Computed values

Q: What does HSE give for MnTeS in #156?
A: The calculated band gap Eg is 0.00 eV.

Q: What does HSE give for V2ThEuO8 in #119?
A: The calculated band gap Eg is 0.41 eV.

Q: What does r²SCAN give for Pa2N2S in P-3m1?
A: The calculated band gap Eg is 0.08 eV.

Q: What does HSE give for Fr2U2S5 in Cmce?
A: The calculated band gap Eg is 1.97 eV.

Task: estimate the HSE result for SrSc2S4 in Pnma.
Answer: calculated band gap Eg 2.33 eV

Q: What does r2SCAN+rVV10 give for SeBr3Cl in #31?
A: The calculated band gap Eg is 1.69 eV.

Q: What does HSE give for BiCa3P in #167?
A: The calculated band gap Eg is 1.08 eV.

Task: estimate the HSE result for ZnUSbO6 in P-31c.
Answer: calculated band gap Eg 3.58 eV